Computed values

intermetallic Co6Pd2FeNi (Amm2, orthorhombic) by EAM (force field) → bulk modulus 172 GPa
Y2Pd6B (Fm-3m), neutral B vacancy, 36-atom cell by r²SCAN → density of states within about 0.4 eV of the Fermi level 0.269 states/eV per atom
Pb5SSe3Te (I4mm, tetragonal), V_Pb⁰ defect (next to 5 Se and 1 Te), vs. pure elements, 30 atoms/cell by DFT-LDA → formation energy 2.3 eV
(110)-oriented intermetallic Ta4NbMo5 surface (P4/mmm, tetragonal), 6.8 Å thick film by HSEsol → theoretical band gap 0.0 eV
MgV2O4 (magnesium vanadium oxide) (R3m, rhombohedral) by r²SCAN → lattice constant a 5.880 Å, lattice constant c 14.75 Å
Au2In2SnBi (R3m), (11-20) surface, 4.6 Å film by HSEsol → theoretical band gap 0.0 eV
Mg2MnSe3 (magnesium manganese selenide) (Imm2, orthorhombic), (100) surface, 6.3 Å thick film by optPBE-vdW (remark: not the ground state) → net magnetic moment 0.8 μB per atom
Zr4ZnSb (zirconium zinc antimonide) (P4/mcc, tetragonal), (101) surface, 6.5 Å thick film by SG4 → density of states within about 0.2 eV of the Fermi level 1.242 states/eV per atom
B4P2AsSb (R3m) by PET-OMat-S (machine-learned potential) → volume 14 Å³ per atom
Cu3NbS2Te2 (Cmm2, orthorhombic), Bi_Te defect, 1/8 substitution by r²SCAN → substitution energy 1.9 eV
AgGeSeS2 (C2/m, monoclinic), two-dimensional (2D) nanosheet, 1 monolayer by HSE06+D3(BJ) → theoretical band gap 0.0 eV
Pd3Se2 (palladium selenide) (R32, rhombohedral), V_Se⁰ defect, supercell of 45 atoms, under palladium-rich conditions by HSE (remark: doubtful: it includes the strain energy of another functional's geometry) → formation energy 1.6 eV
BiSbSe3 (Pmn21, orthorhombic), two-dimensional (2D) nanosheet, 3L by r2SCAN+D4 → mean electron effective mass 0.25 electron masses
Zr6CuTe2 (zirconium copper telluride) (P31m, trigonal), S_Te defect, 1/12 substitution by PET-OMat-S (machine-learned potential) → substitution energy -0.5 eV
(100)-oriented trirutile-type NiSb2O6 surface, 7.0 Å thick film by PBEsol+DMFT → largest lasting moment of a d shell in the paramagnet 1.888 μB, largest instantaneous moment of a d shell 1.921 μB
Pb4S3Se (P2/m, monoclinic), Se_S⁰ defect (site 1 of 3), vs. pure elements, 32 atoms/cell by r2SCAN+SOC (remark: doubtful: it includes the strain energy of another functional's geometry) → formation energy 0.1 eV
MgSb2F8, V_F⁰ defect (site 1 of 3) in a sheet, vs. pure elements, 33 atoms/cell by SevenNet-0 (machine-learned potential) → formation energy 3.6 eV
Cu2ZnGeTe4 (I-4), Co substituting for Ge, 1 in 4 by HSE (remark: doubtful: the moment doesn't fit the electron count, so bands are partly filled on this k-mesh) → theoretical gap between filled and empty levels 0.000 eV, net spin moment of the cell 2.75 μB, largest spin moment on one atom 2.386 μB
TaB2 (I41/amd), (100) surface, 4.8 Å film by HISS (remark: doubtful: it includes the strain energy of another functional's geometry) → surface energy 3.0 J/m²
Sc3FeC3 (scandium iron carbide) (Cmcm, orthorhombic) by GGA-PBEsol → density of states within about 0.4 eV of the Fermi level 0.615 states/eV per atom, spin polarisation near the Fermi level 0.32 %, largest spin moment on one atom 0.275 μB
CsCl-type PdAl, Au_Pd defect, 1/16 substitution by DFT-LDA → density of states within about 0.4 eV of the Fermi level 0.325 states/eV per atom
SnSi11 (tin silicide) (C222, orthorhombic), V_Sn⁰ defect, cell size N_atoms = 48 by DFT-LDA → theoretical gap between filled and empty levels 0.000 eV
Pd5BiSe (palladium bismuth selenide) (P4/mmm, tetragonal), Pb_Bi defect, 1/4 substitution by r²SCAN → substitution energy -0.2 eV
Hf2NbCN2 (I4mm, tetragonal), Ta_Hf defect (next to 4 C and 2 N), 1/10 substitution by HSE (remark: doubtful: it includes the strain energy of another functional's geometry) → substitution energy 0.7 eV